{"compound": "substitutional Pb on the S site in freestanding 2H-MoS2 monolayer", "method": "DFT-HSE06", "remark": "such values missed their lab check", "transition level above valence band (0/-1) [eV]": 1.74, "transition level below conduction band (0/-1) [eV]": 0.48, "transition level relative to the vacuum level (0/-1) [eV]": -4.63, "transition level above valence band (-1/-2) [eV]": 2.67, "transition level below conduction band (-1/-2) [eV]": -0.45, "transition level relative to the vacuum level (-1/-2) [eV]": -3.71}
{"compound": "indium gallium zinc oxide InGaZnO4", "space_group": "P2/m", "system": "rhenium on the gallium site (ReGa), cation-ordered cell, M = 0 μB at charge +4, M = 1 μB at charge +3", "method": "DFT-r2SCAN", "remark": "one charge would lose its carrier to a band; this method missed its lab check", "transition level above valence band (+4/+3) [eV]": -0.17, "transition level below conduction band (+4/+3) [eV]": 1.96}
{"compound": "C atom occupying the B lattice site of a freestanding h-BN single layer", "method": "dielectric-dependent range-separated hybrid r²SCAN", "remark": "such values missed their lab check", "transition level above valence band (+1/0) [eV]": 4.17, "transition level relative to the vacuum level (+1/0) [eV]": -3.68, "transition level above valence band (0/-1) [eV]": 7.21, "transition level relative to the vacuum level (0/-1) [eV]": -0.64}
{"compound": "monoclinic HfO2", "space_group": "P21/c", "system": "Sc on Hf's site", "method": "DFT-HSE06", "remark": "less sure for a partly filled d or f shell; the host's gap may be too narrow; not checked against measurements", "transition level above valence band (+1/-1) [eV]": 0.90, "transition level below conduction band (+1/-1) [eV]": 4.78}
{"compound": "ferroelectric orthorhombic O2Zr", "system": "platinum on the zirconium site (PtZr)", "method": "DFT-HSE06", "remark": "spin-orbit coupling matters here, and is left out; less sure for a partly filled d or f shell; the carriers may be the host's own; a charge may not be stable; the host's gap may be too narrow", "transition level above valence band (+2/+1) [eV]": 0.34, "transition level below conduction band (+2/+1) [eV]": 5.19}
{"compound": "cubic O3Y2", "space_group": "Ia-3", "system": "aluminum in an interstitial position (Al_i)", "method": "DFT-HSE06", "remark": "a lower state may be missing; a charge may not be stable; the host's gap may be too narrow; this method missed its lab check", "transition level above valence band (+2/+1) [eV]": 4.75, "transition level below conduction band (+2/+1) [eV]": 0.90, "transition level above valence band (+1/0) [eV]": 4.78, "transition level below conduction band (+1/0) [eV]": 0.87}
{"compound": "β-Si3N4", "space_group": "P63/m", "system": "Cd on Si's site, net spin 2 μB at charge 0 and 1 μB at charge -1", "method": "HISS", "remark": "the spin is unsure; this method missed its lab check", "transition level above valence band (0/-1) [eV]": 1.12, "transition level below conduction band (0/-1) [eV]": 5.50}
{"compound": "diamond cubic Si", "space_group": "Fd-3m", "system": "substitutional iridium (IrSi), charge-state-specific ground-state geometry", "method": "DFT-r2SCAN", "remark": "the spin is unsure; one charge would lose its carrier to a band", "transition level above valence band (0/-1) [eV]": 0.78, "pressure coefficient of the transition level's height above the valence band (0/-1) [meV/GPa]": -7, "pressure coefficient of the transition level's depth below the conduction band (0/-1) [meV/GPa]": -11, "expt.": "Si (Fd-3m): defect level below the conduction band 0.24 eV (for Ir, acceptor, substitutional, DLTS)"}